- C14H26N4O10 in P-1, No. 2: r²SCAN+rVV10 carbon 2p occupation number per atom 2.6, carbon 2p band centre (filled states only, valence band top at zero) -5.22 eV, hydrogen 1s occupation number per atom 0.5, hydrogen 1s band centre (filled states only, valence band top at zero) -6.39 eV, oxygen 2p occupation number per atom 4.8, oxygen 2p band centre (filled states only, valence band top at zero) -2.85 eV
- W2FeRh9 in P4/mmm: r²SCAN tungsten 5d occupation number per atom 4.7, band center ε_5d − E_F of occupied W states -3.68 eV, iron 3d occupation number per atom 6.4, band center ε_3d − E_F of occupied Fe states -3.82 eV, rhodium 4d occupation number per atom 8.2, band center ε_4d − E_F of occupied Rh states -3.19 eV
- ScAlGe2 in P4/mmm: r²SCAN scandium 3d occupation number per atom 2.1, band center ε_3d − E_F of occupied Sc states -2.71 eV, aluminum 3p occupation number per atom 2.0, band center ε_3p − E_F of occupied Al states -4.84 eV, germanium 4s occupation number per atom 1.5, band center ε_4s − E_F of occupied Ge states -8.43 eV
- La3Cu2Zn in Cmmm, No. 65: r²SCAN lanthanum 5d occupation number per atom 2.5, band center ε_5d − E_F of occupied La states -1.78 eV, lanthanum 4f occupation number per atom 0.2, band center ε_4f − E_F of occupied La states -1.26 eV, copper 3d occupation number per atom 9.7, band center ε_3d − E_F of occupied Cu states -3.02 eV
- Ta5AlSi2 in I4/mcm, No. 140: r²SCAN tantalum 5d occupation number per atom 4.1, band center ε_5d − E_F of occupied Ta states -2.54 eV, aluminum 3p occupation number per atom 2.4, band center ε_3p − E_F of occupied Al states -2.95 eV, silicon 3p occupation number per atom 2.9, band center ε_3p − E_F of occupied Si states -4.37 eV
- Ba2LaAl2P4 in C2/m: r²SCAN+rVV10 barium 5p occupation number per atom 6.0, band center ε_5p − E_F of occupied Ba states -14.66 eV, lanthanum 5d occupation number per atom 2.1, lanthanum 4f occupation number per atom 0.2, band center ε_4f − E_F of occupied La states -2.60 eV, aluminum 3p occupation number per atom 1.9
- Ba3O(CO4) in I4/mcm: r²SCAN barium 5p occupation number per atom 5.9, barium 5p band centre (filled states only, valence band top at zero) -11.16 eV, carbon 2p occupation number per atom 1.2, carbon 2p band centre (filled states only, valence band top at zero) -5.77 eV, oxygen 2p occupation number per atom 5.1, oxygen 2p band centre (filled states only, valence band top at zero) -2.08 eV
- C6H12CaO14P2 in P-1: r²SCAN+rVV10 oxygen 2p occupation number per atom 4.9, oxygen 2p band centre (filled states only, valence band top at zero) -3.56 eV
- CoPt3Ge4 in Pm, No. 6: r²SCAN germanium 4p occupation number per atom 2.7, band center ε_4p − E_F of occupied Ge states -4.48 eV
- WRh3 in P63/mmc, No. 194: r²SCAN tungsten 5d occupation number per atom 4.7, band center ε_5d − E_F of occupied W states -3.57 eV, rhodium 4d occupation number per atom 8.2, band center ε_4d − E_F of occupied Rh states -3.45 eV
- CdBiSb in C2, No. 5: r²SCAN+rVV10 cadmium 4d occupation number per atom 10, band center ε_4d − E_F of occupied Cd states -9.24 eV, bismuth 6s occupation number per atom 1.9, band center ε_6s − E_F of occupied Bi states -10.96 eV, bismuth 6p occupation number per atom 3.4, band center ε_6p − E_F of occupied Bi states -2.63 eV
- CaMg2Ru in Cmcm, No. 63: r²SCAN ruthenium 4d occupation number per atom 8.4, band center ε_4d − E_F of occupied Ru states -1.25 eV
- Zr2TaTe6 in C2/m: r²SCAN+rVV10 zirconium 4d occupation number per atom 3.0, band center ε_4d − E_F of occupied Zr states -2.86 eV, tantalum 5d occupation number per atom 3.9, band center ε_5d − E_F of occupied Ta states -3.00 eV, tellurium 5s occupation number per atom 1.8, band center ε_5s − E_F of occupied Te states -11.39 eV
- La2Pt4Zn3Sn in P-4m2, No. 115: r²SCAN lanthanum 5d occupation number per atom 2.1, band center ε_5d − E_F of occupied La states -2.86 eV, lanthanum 4f occupation number per atom 0.2, band center ε_4f − E_F of occupied La states -2.08 eV, platinum 5d occupation number per atom 9.2, band center ε_5d − E_F of occupied Pt states -3.40 eV
- MnNpCl5 in C2/c, No. 15: r²SCAN+U manganese 3d occupation number per atom 5.2, manganese 3d band centre (filled states only, valence band top at zero) -3.85 eV, neptunium 6d occupation number per atom 1.6, neptunium 5f occupation number per atom 4.2, neptunium 5f band centre (filled states only, valence band top at zero) -0.39 eV, chlorine 3p occupation number per atom 5.5
- In5Pb3 in P4/mmm, No. 123: r²SCAN lead 6p occupation number per atom 2.1, band center ε_6p − E_F of occupied Pb states -2.78 eV
- Ca3AuAl3 in C2/m, No. 12: r²SCAN gold 5d occupation number per atom 9.7, band center ε_5d − E_F of occupied Au states -5.22 eV, aluminum 3p occupation number per atom 2.9, band center ε_3p − E_F of occupied Al states -1.82 eV
- ordered Hf2Te2.5S0.5 in C2/m, No. 12: r²SCAN+rVV10 sulfur 3p occupation number per atom 4.3, band center ε_3p − E_F of occupied S states -6.85 eV
- SrCa2RhIn in P4/mmm, No. 123: r²SCAN rhodium 4d occupation number per atom 8.9, band center ε_4d − E_F of occupied Rh states -2.09 eV, indium 5s occupation number per atom 1.5, band center ε_5s − E_F of occupied In states -5.34 eV, indium 5p occupation number per atom 3.0, band center ε_5p − E_F of occupied In states -1.54 eV
- Li3Ir2H9 in P63/mmc: r²SCAN iridium 5d occupation number per atom 8.1, iridium 5d band centre (filled states only, valence band top at zero) -2.02 eV, hydrogen 1s occupation number per atom 1.2, hydrogen 1s band centre (filled states only, valence band top at zero) -3.56 eV
- SrPtZnAl in R3m, No. 160: r²SCAN platinum 5d occupation number per atom 9.3, band center ε_5d − E_F of occupied Pt states -3.62 eV, zinc 3d occupation number per atom 10, band center ε_3d − E_F of occupied Zn states -7.61 eV, aluminum 3p occupation number per atom 2.9, band center ε_3p − E_F of occupied Al states -2.94 eV
- KCuMnBr5 in C2/c, No. 15: r²SCAN+U+rVV10 potassium 3p occupation number per atom 6.0, band center ε_3p − E_F of occupied K states -12.60 eV, copper 3d occupation number per atom 9.5, band center ε_3d − E_F of occupied Cu states -2.22 eV, manganese 3d occupation number per atom 5.2, band center ε_3d − E_F of occupied Mn states -3.73 eV
- Ba2SrSn2 in P4/mbm, No. 127: r²SCAN barium 5p occupation number per atom 6.0, band center ε_5p − E_F of occupied Ba states -13.79 eV, tin 5s occupation number per atom 1.7, band center ε_5s − E_F of occupied Sn states -6.49 eV, tin 5p occupation number per atom 3.8, band center ε_5p − E_F of occupied Sn states -1.07 eV
- Sr3Zn4Sn2 in C2/m, No. 12: r²SCAN zinc 3d occupation number per atom 10, band center ε_3d − E_F of occupied Zn states -7.43 eV, tin 5s occupation number per atom 1.7, band center ε_5s − E_F of occupied Sn states -7.29 eV, tin 5p occupation number per atom 4.2, band center ε_5p − E_F of occupied Sn states -1.86 eV